DFT results

Crystal	Symmetry	Method	Remark	Mean electron effective mass [m_e]
KMgTeI	P3m1	GGA-PBEsol	-	0.21
monoclinic Cd<sub>3</sub>ZnSe<sub>4</sub>	Cm	DFT-LDA	-	0.05
tetragonal AgTlTe	P4/nmm	r²SCAN	-	0.18
rhombohedral SrCaNCl	R-3m	r2SCAN+D4	-	0.56
monoclinic Ag<sub>2</sub>CdSnSSe<sub>3</sub>	Cm	r²SCAN	doubtful: the gap is so narrow that the bands may be inverted	0.06
orthorhombic B<sub>3</sub>As<sub>2</sub>N	Cmc2<sub>1</sub>	GLLB-SC	-	0.35
tetragonal Ag<sub>2</sub>TeI<sub>4</sub>	I4/m	r²SCAN	-	0.76
rhombohedral CdLa<sub>2</sub>PbO<sub>6</sub>	R3	GGA-PBEsol	-	0.61